DFT results

When a neutral missing Fe atom in tetragonal Fe4Pt (I4/m) is calculated with r²SCAN, the change of the net moment by a vacancy is -2.54 μB. We ran r²SCAN on a neutral Bi vacancy in BiMgSe2I (C2/m) and found that its change of the net moment by a vacancy is 1 μB. We ran r2SCANh on a neutral N vacancy in ZnTiN2 (Pna21) and found that its change of the net moment by a vacancy is 1 μB. We ran r2SCANh on a neutral missing S atom in wurtz-kesterite Ag2ZnSiS4 and found that its change of the net moment by a vacancy is 0.00 μB. We ran r²SCAN on a neutral missing Mg atom in trigonal Mg2Rh3Bi (P-3m1) and found that its change of the net moment by a vacancy is 0.00 μB. We ran r2SCAN+rVV10 on a neutral missing In atom in rhombohedral CdInAsS (R3m) and found that its change of the net moment by a vacancy is 0.00 μB. When a neutral missing S atom in orthorhombic TlGeS2 (Pnma) is calculated with r²SCAN, the change of the net moment by a vacancy is 0.00 μB. When a neutral missing S atom in orthorhombic PtGeS (Pca21) is calculated with HSE06, the change of the net moment by a vacancy is 0.00 μB. When a neutral missing Se atom in orthorhombic SrGdCuSe3 (Pnma) is calculated with r2SCAN+rVV10, the change of the net moment by a vacancy is 0.00 μB. We ran r²SCAN on a neutral missing N atom in cubic Ti3AgN (Pm-3m) and found that its change of the net moment by a vacancy is 0.01 μB. When a neutral missing I atom in cubic Tl6PbI8 (Fm-3m) is calculated with r2SCAN+rVV10, the change of the net moment by a vacancy is 1 μB. We ran r²SCAN on a neutral missing Pt atom in orthorhombic Ca2Pt2Ag (Immm) and found that its change of the net moment by a vacancy is 0.00 μB.